{"compound": "Na3CoF6", "space_group": "R-3", "system": "no spin", "method": "r2SCAN+U", "calculated band gap [eV]": 3.85}
{"compound": "Pb6As2S11", "space_group": "No. 147", "method": "r2SCAN+rVV10", "volume [Å³ per atom]": 29.2}
{"compound": "V2Cs5Sb2As2", "space_group": "No. 12", "method": "HSE06 hybrid DFT", "calculated band gap [eV]": 0.42}
{"compound": "CuLuBaSeS2", "space_group": "No. 63", "method": "HSE06 hybrid DFT", "calculated band gap [eV]": 1.97}
{"compound": "AlKS2", "space_group": "No. 82", "method": "r2SCAN+rVV10", "density [g/cm³]": 2.22, "cohesive energy [eV/atom]": 4.14}
{"compound": "Mn5LiO10", "space_group": "No. 8", "method": "r2SCAN+U", "net magnetic moment [μB per atom]": 1.00}
{"compound": "Cr3VS4", "space_group": "P-1", "method": "r2SCAN meta-GGA", "formation energy [eV per atom]": -0.99}
{"compound": "MnICl", "space_group": "C2/m", "method": "r2SCAN+U", "volume [Å³ per atom]": 30.2}
{"compound": "Zn2Co2Ca", "space_group": "No. 139", "method": "r2SCAN meta-GGA", "density [g/cm³]": 5.77, "cohesive energy [eV/atom]": 2.79, "states at Fermi level [per eV per atom]": 0.387}
{"compound": "YCo3Zn2", "space_group": "P6/mmm", "method": "r2SCAN meta-GGA", "net magnetic moment [μB per atom]": 0.69}
{"compound": "GdCl2", "space_group": "No. 160", "method": "r2SCAN+rVV10", "remark": "the magnetic order is undecided", "net magnetic moment [μB per atom]": 2.67}
{"compound": "Li3Zn2B3O8", "space_group": "No. 38", "method": "HSE06 hybrid DFT", "calculated band gap [eV]": 5.50}
{"compound": "Ba2YbBiO6", "space_group": "R-3", "method": "r2SCAN meta-GGA", "energy to give off O2 [eV per molecule]": 3.97, "mass that the first step gives off as O2 [%]": 2.1}
{"compound": "SrZn2Ge2", "space_group": "P-3m1", "method": "r2SCAN meta-GGA", "shear modulus [GPa]": 15, "Young's modulus [GPa]": 42}
{"compound": "MgSO4", "space_group": "No. 216", "method": "GGA-PBE", "formation energy [eV per atom]": -1.89, "measured": "MgSO4 (orthorhombic): formation enthalpy = -1284.9 kJ/mol (298 K)"}
{"compound": "A-site-ordered perovskite Cr4Cu3LaO12", "method": "r2SCAN+U", "calculated least direct gap [eV]": 0.79}
{"compound": "U5Si3O", "space_group": "P63/mcm", "method": "r2SCAN meta-GGA", "formation energy [eV per atom]": -0.85}
{"compound": "HoHfTa3C5", "space_group": "R3m", "method": "GGA-PBE", "remark": "4f moments left out", "net magnetic moment [μB per atom]": 0.00}
{"compound": "ZrYSb", "space_group": "No. 139", "method": "r2SCAN meta-GGA", "bulk modulus [GPa]": 79}
{"compound": "RuBeSi", "space_group": "Fdd2", "method": "GGA-PBE", "volume [Å³ per atom]": 11.3}
{"compound": "PbTlBr2Cl", "space_group": "No. 63", "method": "r2SCAN+rVV10", "net magnetic moment [μB per atom]": 0.00}
{"compound": "Hg4OF2", "space_group": "No. 122", "method": "DD-RSH-CAM with spin-orbit coupling", "calculated excess of the least direct gap over the band gap by DD-RSH-CAM [eV]": 0.24}
{"compound": "monoclinic GeP", "method": "GLLB-SC", "calculated excess of the least direct gap over the band gap in GLLB-SC [eV]": 0.25}
{"compound": "AgLi3Te4F20", "space_group": "No. 82", "method": "r2SCAN+D4", "net magnetic moment [μB per atom]": 0.00}